Computed values

Al4AsSb3(11-20) surface (P3m1), d_slab = 10.6 Å | PBEsol | electron affinity χ 4.0 eV
CrSeI (Pmmn), 2D sheet, 2 ML | HSE06 | electron affinity χ 5.1 eV
BaSrZnP2(100) surface (Cmc21), d_slab = 8.5 Å | PBEsol | electron affinity χ 2.5 eV
CaTiF6(100) surface (C2/m), d_slab = 12.3 Å | HSE06 | electron affinity χ 4.0 eV
MgH2OCl2(001) surface (Pnma), d_slab = 5.6 Å | HSE06 | electron affinity χ 1.4 eV
Lu2Si2O7(010) surface (P21/c), d_slab = 5.3 Å | PBEsol+D3 | electron affinity χ 2.7 eV
perovskite SrIrO3 (Pnma), (001) surface, 11.0 Å film | PBEsol | electron affinity χ 4.9 eV
ZrICl (C2/m), 2D sheet, 2 ML | LDA | electron affinity χ 3.5 eV
SrAlSiH, thin film exposing the (11-20) face, t ≈ 8 Å, outermost H atoms replaced with Br | r2SCAN | electron affinity χ 3.6 eV
In2Al3P2As3 (C2), (100) surface, 9.1 Å film | r2SCAN | electron affinity χ 3.5 eV
SrFeO2Cl(110) surface (C2/m), d_slab = 10.8 Å | HSE06 (remark: not the ground state) | electron affinity χ 2.9 eV
Si(010) surface (P21/m), H-capped slab of thickness 11.5 Å | revTPSS | electron affinity χ 3.4 eV